PBEsol+D3 predicts that BaSrCa2P2O [No. 107] has a directional harmonic mean hole mass ⟨1/mh*⟩⁻¹ of 0.267 m₀.
vdW-DF3-opt1 predicts that Ag3P11 [No. 8] (at a pressure of 4.5 GPa) has a directional harmonic mean hole mass ⟨1/mh*⟩⁻¹ of 0.334 m₀.
PBEsol gives RbAgC2 [No. 131] (in the CsAgC2 lattice) (remark: doubtful) a directional harmonic mean hole mass ⟨1/mh*⟩⁻¹ of 1.156 m₀.
rVV10 gives C16H11IO [No. 1] (at a pressure of 2 GPa) a directional harmonic mean hole mass ⟨1/mh*⟩⁻¹ of 1.739 m₀.
PBEsol predicts that Mg4CoSTe4 [No. 82] has a directional harmonic mean hole mass ⟨1/mh*⟩⁻¹ of 1.495 m₀ and a largest atomic spin magnetic moment of 2.124 μ_B.
LDA predicts that C24H16S2 [No. 14] (at a pressure of 1 GPa) has a directional harmonic mean hole mass ⟨1/mh*⟩⁻¹ of 2.208 m₀.
mBEEF gives C30H12O4 [No. 2] (remark: doubtful) a directional harmonic mean hole mass ⟨1/mh*⟩⁻¹ of 2.161 m₀.
AK13 gives Ga4AlSb2As3 [No. 44] a directional harmonic mean hole mass ⟨1/mh*⟩⁻¹ of 0.171 m₀.
PBEsol predicts that Ga3N2P [No. 36] has a directional harmonic mean hole mass ⟨1/mh*⟩⁻¹ of 0.375 m₀.
OFR2 gives C8H8N2O2 [No. 15] (remark: doubtful) a directional harmonic mean hole mass ⟨1/mh*⟩⁻¹ of 3.826 m₀.
PBEsol gives Al6Si5 [No. 167] a directional harmonic mean hole mass ⟨1/mh*⟩⁻¹ of 0.342 m₀, a polycrystalline shear modulus in the Voigt-Reuss-Hill approximation of 42.88 GPa, an isotropic Young's modulus in the Voigt–Reuss–Hill (VRH) scheme of 109.2 GPa, a C11 of 133.2 GPa and a C12 of 49.95 GPa.
r2SCAN predicts that Mg2CuAlS4 [No. 121] (in the Mg2CuAlSe4 lattice) (remark: doubtful) has a directional harmonic mean hole mass ⟨1/mh*⟩⁻¹ of 5.018 m₀.
LDA predicts that Si2H7NS [No. 9] (-0.75% equibiaxial strain in (001)) (remark: doubtful: the cells may differ in a second way, such as a distortion that only some of them made, so their differences needn't come from the stated change) has a directional harmonic mean hole mass ⟨1/mh*⟩⁻¹ of 1.420 m₀.
r2SCAN predicts that AlN (sheared by +3% between the [1-100] and [11-20] axes) (remark: doubtful: the result may have an error that comes from the set-up or the analysis) has a directional harmonic mean hole mass ⟨1/mh*⟩⁻¹ of 0.711 m₀.
LDA predicts that Sr2ZrPbO6 [No. 146] (remark: doubtful) has a directional harmonic mean hole mass ⟨1/mh*⟩⁻¹ of 1.127 m₀.
mBEEF predicts that NaClF [No. 139] ((110) plane strained biaxially by +1.6%, remaining dimensions unchanged) has a directional harmonic mean hole mass ⟨1/mh*⟩⁻¹ of 1.980 m₀.